a 4-atom Sb cluster on Si(111), with one H on each top Si atom, lowest form found, unreacted with the surface
functional: PBEsol
remark: the same calculation in r2SCAN+rVV10 missed its lab check; rests on an intact structure that is metastable against reacting with the surface; a cluster changed between flat and heaped in this method; the flat form isn't level
energy gain per atom on clustering of isolated adatoms (positive if clustering is favorable): 2.53 eV
reaction energy for cluster(N) → cluster(N−1) + isolated adatom, all adsorbed: 4.14 eV
E_2 + E_2 − EN (adsorbed clusters, N the total number of atoms): 3.41 eV

Ag_5 cluster on TiN(111) with O at 100% of the next-layer N sites, most favorable adsorption geometry found, cluster unreacted with the surface
functional: PBEsol
remark: the same calculation in r2SCAN+rVV10 missed its lab check; an idealized termination
energy gain per atom on clustering of isolated adatoms (positive if clustering is favorable): 0.75 eV
reaction energy for cluster(N) → cluster(N−1) + isolated adatom, all adsorbed: 0.92 eV
ΔE per atom relative to bulk metal: 1.24 eV
cluster binding energy per atom with respect to atoms in vacuum (> 0 if bound): 1.85 eV
E_3 + E_2 − EN (adsorbed clusters, N the total number of atoms): 1.43 eV